Simulation summary

1. europium-doped ZrO$_{2}$, antipolar orthorhombic phase (Pbca), 12.5% of cation sites doped, 3.12% of oxygen sites vacant as compensation, stress-free, one quasi-random Zr28Eu4O62 cell: r2SCAN+rVV10 mean Bader charge of Eu 2.22 e, mean Bader charge of Zr 2.68 e, mean Bader charge of O -1.35 e